Simulation summary

* CNNbTi (P3m1, No. 156): DFT (PBEsol) (remark: doubtful: it includes the strain energy of another functional's geometry) enthalpy of formation -0.84 eV atom⁻¹
* lead zinc telluride (PbZnTe<sub>2</sub>) (P-6m2, No. 187), at p = 1 GPa: PBE+D3(BJ) ΔV/V<sub>0</sub> -4.957 %